Computed values

Compound, Case, Theory, Closest O(molecule)···H(sheet) contact [Å], O-C bond length in the molecule [Å], Maximal single-atom displacement in the host sheet [Å], net spin magnetic moment μ_s [Bohr magnetons]
single CO molecule on a free-standing h-BN monolayer with a pore formed by removing one six-membered ring and passivating each of the 6 edge atoms with one H, in its physisorption well on the way out, r2SCAN+rVV10, 3.00, 1.136, 0.36, 0.00